First-principles data

r²SCAN run on Tl3Sc5O12 (space group Pm) finished: computed band gap = 1.79 eV